## low-density a-InGaZnO₄ (ρ = 4.75 g/cm³), Zn atom (bonded to 4 O at 1.88 to 2.08 Å), defect-free, quenched sample 7
LAK on r2SCAN geometries results
remark: such values missed their lab check; a learned potential made the glass
quadrupole coupling C_Q of ⁶⁷Zn: -25.4 MHz